Calculated properties

C11H16O2S5 (space group P21) by r²SCAN + spin-orbit coupling → energy separation of the spin-split valence bands 6 meV, conduction-band spin splitting Δc 0.00 meV
zirconium oxide (ZrO2) (space group Pnma) by r²SCAN + spin-orbit coupling → energy separation of the spin-split valence bands 0.00 meV, spin-splitting parameter α of the valence band 0.00 eV Å, conduction-band spin splitting Δc 0.00 meV, spin-splitting strength α in the conduction band 0.00 eV Å
AgCuP2O6 (space group C2/c) by r²SCAN + spin-orbit coupling → energy separation of the spin-split valence bands 0.00 meV, spin-splitting parameter α of the valence band 0.00 eV Å, conduction-band spin splitting Δc 0.00 meV, spin-splitting strength α in the conduction band 0.00 eV Å
KUSbO6 (space group Ima2) by r²SCAN + spin-orbit coupling → energy separation of the spin-split valence bands 0.00 meV, conduction-band spin splitting Δc 2 meV
LaMoO4Cl (space group C2/m) by r²SCAN + spin-orbit coupling → energy separation of the spin-split valence bands 0.00 meV, spin-splitting parameter α of the valence band 0.00 eV Å, conduction-band spin splitting Δc 0.00 meV, spin-splitting strength α in the conduction band 0.00 eV Å
Cs2Pd3Se4 (space group Fmmm) by r²SCAN + spin-orbit coupling → energy separation of the spin-split valence bands 0.00 meV, spin-splitting parameter α of the valence band 0.00 eV Å, conduction-band spin splitting Δc 0.00 meV, spin-splitting strength α in the conduction band 0.00 eV Å
yttrium gold selenide (YAuSe2) (space group Pmn21) by r²SCAN + spin-orbit coupling → energy separation of the spin-split valence bands 3 meV, conduction-band spin splitting Δc 12 meV, spin-splitting strength α in the conduction band 0.38 eV Å
Ca3OSe2 (space group C2/c) by r²SCAN + spin-orbit coupling → energy separation of the spin-split valence bands 0.00 meV, spin-splitting parameter α of the valence band 0.00 eV Å, conduction-band spin splitting Δc 0.00 meV, spin-splitting strength α in the conduction band 0.00 eV Å
Ta2W2O11 (space group C2) by r²SCAN + spin-orbit coupling → energy separation of the spin-split valence bands 10 meV, conduction-band spin splitting Δc 77 meV, spin-splitting strength α in the conduction band 0.49 eV Å
SnH2F2 (space group P21) by r²SCAN + spin-orbit coupling → energy separation of the spin-split valence bands 9 meV, conduction-band spin splitting Δc 14 meV, spin-splitting strength α in the conduction band 0.24 eV Å
LiGa(PO4)F (space group P-1) by r²SCAN + spin-orbit coupling → energy separation of the spin-split valence bands 0.00 meV, spin-splitting parameter α of the valence band 0.00 eV Å, conduction-band spin splitting Δc 0.00 meV, spin-splitting strength α in the conduction band 0.00 eV Å
lithium yttrium palladium germanide (LiYPdGe) (space group F-43m) by r²SCAN + spin-orbit coupling → energy separation of the spin-split valence bands 15 meV, conduction-band spin splitting Δc 0.00 meV
Sr2AlSbSe5 (space group Cmc21) by r²SCAN + spin-orbit coupling → energy separation of the spin-split valence bands 18 meV, conduction-band spin splitting Δc 5 meV
C12H12CdCl2N2O2 (space group P-1) by r²SCAN + spin-orbit coupling → energy separation of the spin-split valence bands 0.00 meV, spin-splitting parameter α of the valence band 0.00 eV Å, conduction-band spin splitting Δc 0.00 meV, spin-splitting strength α in the conduction band 0.00 eV Å
bismuth protactinium telluride (BiPaTe4) (space group P2/m) by r²SCAN + spin-orbit coupling → energy separation of the spin-split valence bands 0.00 meV, spin-splitting parameter α of the valence band 0.00 eV Å, conduction-band spin splitting Δc 0.00 meV, spin-splitting strength α in the conduction band 0.00 eV Å
sodium scandium indium sulfide (Na4ScIn3S8) (space group R-3m) by r²SCAN + spin-orbit coupling → energy separation of the spin-split valence bands 0.00 meV, spin-splitting parameter α of the valence band 0.00 eV Å, conduction-band spin splitting Δc 0.00 meV, spin-splitting strength α in the conduction band 0.00 eV Å